Relaxed structures from a DFT study of interstitial Rh in SiC (P63mc); 4H polytype

They can include metastable forms, forms that only their symmetry keeps from distorting, and reference structures, such as a clean host or a free molecule. Many lattices were held, and may come from another functional. Learned potentials proposed many of the starting structures, and made any amorphous part.

A supercell with the defect (80 C, 1 Rh and 80 Si atoms, net moment 1 μB), relaxed in HSE06:
161
Lattice="-6.1558 10.6622 0 7.6948 -2.6655 -10.0772 -12.3116 -5.3311 0" pbc="T T T"
Si 0.003 -5.329 -10.075
Si -1.537 -2.655 -10.075
Si -9.234 0.018 -10.072
Si -6.147 -0.007 -10.074
Si -4.599 2.663 -10.074
Rh -9.348 3.319 -8.624
C -11.201 2.766 -8.292
C -6.211 -5.285 -8.198
C -3.061 -5.211 -8.186
C -7.694 -2.67 -8.191
C -4.62 -2.658 -8.187
C 1.514 -2.657 -8.19
C 4.532 -2.664 -8.191
C -1.536 -2.643 -8.186
C -9.211 -0.063 -8.177
C -6.132 -0.021 -8.182
C -3.07 -0.001 -8.188
C 0 0.01 -8.191
C 3.062 0.007 -8.192
C -7.468 2.638 -8.161
C -4.562 2.659 -8.184
C -1.524 2.659 -8.191
C 1.542 2.67 -8.188
C -6.128 5.349 -8.187
C -3.077 5.33 -8.187
C -0.012 5.312 -8.186
Si -6.165 -3.535 -7.558
Si -0.009 -3.54 -7.557
Si -7.667 -0.924 -7.55
Si -4.605 -0.897 -7.558
Si -1.532 -0.878 -7.562
Si 1.53 -0.884 -7.564
Si 4.589 -0.888 -7.564
Si -3.047 1.771 -7.558
Si 0.009 1.78 -7.563
Si 3.076 1.779 -7.562
Si -4.602 4.434 -7.555
Si -1.544 4.429 -7.56
Si -3.124 7.107 -7.559
Si -4.726 -6.132 -7.485
Si -3.074 -3.514 -7.548
Si -6.058 1.742 -7.531
Si 1.534 4.438 -7.548
Si -7.619 4.481 -7.493
Si -0.122 7.075 -7.542
Si -8.982 1.592 -7.416
C -7.697 -6.224 -5.668
C -9.233 -3.554 -5.667
C -6.155 -3.558 -5.66
C -3.081 -3.545 -5.656
C -10.773 -0.886 -5.657
C -7.687 -0.898 -5.654
C -4.616 -0.896 -5.663
C -1.542 -0.889 -5.67
C 1.535 -0.889 -5.669
C -12.333 1.762 -5.655
C -3.069 1.773 -5.664
C 0.002 1.778 -5.669
C -4.617 4.438 -5.658
C -1.544 4.44 -5.666
C -6.162 7.107 -5.661
C -3.09 7.105 -5.663
C -9.206 1.738 -5.596
C -6.125 1.762 -5.641
C -10.787 4.447 -5.63
C -7.688 4.443 -5.629
Si -0.005 0 -5.053
Si 3.078 -0.003 -5.051
Si -10.779 2.651 -5.055
Si -6.169 -5.33 -5.022
Si -7.691 -2.673 -5.038
Si -4.617 -2.666 -5.034
Si -1.543 -2.662 -5.04
Si -9.227 -0.033 -5
Si -6.145 -0.01 -5.027
Si -3.079 -0.004 -5.047
Si -7.664 2.659 -5.016
Si -4.601 2.663 -5.029
Si -1.536 2.668 -5.049
Si 1.539 2.668 -5.049
Si -9.235 5.339 -5.035
Si -6.146 5.336 -5.023
Si -3.08 5.332 -5.039
Si -0.007 5.326 -5.034
Si -4.622 7.998 -5.044
Si -1.549 7.994 -5.038
C -9.229 -5.335 -3.168
C -10.773 -2.657 -3.169
C -7.693 -2.668 -3.153
C -3.09 -0.004 -3.164
C -0.013 -0.002 -3.17
C -13.852 2.664 -3.151
C -10.772 2.659 -3.158
C -1.542 2.675 -3.168
C -7.701 7.995 -3.154
C -4.619 7.997 -3.157
C -4.62 -2.667 -3.145
C -12.314 -0.001 -3.149
C -9.232 -0.011 -3.128
C -6.158 -0.005 -3.142
C -7.686 2.665 -3.136
C -4.613 2.668 -3.144
C -12.313 5.33 -3.143
C -9.234 5.33 -3.147
C -6.151 5.335 -3.14
C -3.079 5.335 -3.149
Si -10.775 -4.44 -2.57
Si -1.559 0.901 -2.558
Si -7.691 -4.44 -2.528
Si -12.315 -1.776 -2.533
Si -9.229 -1.784 -2.52
Si -6.156 -1.779 -2.514
Si -3.08 -1.776 -2.522
Si -13.85 0.889 -2.52
Si -10.774 0.885 -2.517
Si -7.692 0.887 -2.511
Si -4.621 0.89 -2.52
Si -15.39 3.551 -2.533
Si -12.31 3.55 -2.521
Si -9.234 3.552 -2.522
Si -6.149 3.559 -2.512
Si -3.077 3.56 -2.521
Si -10.771 6.219 -2.517
Si -7.695 6.22 -2.518
Si -4.614 6.226 -2.514
Si -6.16 8.879 -2.539
C -10.768 -4.406 -0.741
C -1.6 0.916 -0.684
C -12.328 -1.762 -0.638
C -9.213 -1.76 -0.631
C -6.155 -1.775 -0.62
C -13.85 0.89 -0.624
C -10.774 0.889 -0.622
C -7.696 0.897 -0.621
C -4.635 0.894 -0.628
C -15.379 3.537 -0.636
C -12.307 3.553 -0.623
C -9.234 3.553 -0.626
C -6.155 3.563 -0.62
C -3.085 3.564 -0.628
C -13.821 6.229 -0.636
C -10.763 6.221 -0.623
C -7.696 6.217 -0.624
C -4.615 6.234 -0.619
C -9.237 8.888 -0.624
C -6.171 8.859 -0.648
Si -10.771 -2.603 -0.052
Si -0.112 -0.032 -0.112
Si -15.324 5.3 -0.061
Si -12.317 0.005 0
Si -6.166 0.003 -0.001
Si -3.107 0.004 -0.005
Si -10.77 2.664 0
Si -7.694 2.672 -0.002
Si -4.622 2.67 -0.004
Si -1.551 2.673 -0.013
Si -9.23 5.327 -0.003
Si -6.154 5.339 0
Si -3.081 5.337 -0.004
Si -10.774 7.997 0
Si -7.706 7.989 0
